Computed values

PET-MAD (a learned potential) predicts that the interfacial S hop in Si(110)/SiO2 (model C, path Si¹⁺-O-Si⁴⁺, across #10, Si-O-Si = 135°) has an energy change ΔE of the diffusion jump of 0.206 eV and a diffusion barrier of 0.781 eV.
r²SCAN (CP2K, on a learned potential's structure) predicts that Li diffusion along the Si⁰–Si³⁺–O pathway at a thick Si(001)/SiO2 interface (model H, entry 22, Si–Si distance 2.42 Å, Si–O–Si angle 142°) has an energy change ΔE of the diffusion jump of 0.203 eV and a diffusion barrier of 0.261 eV.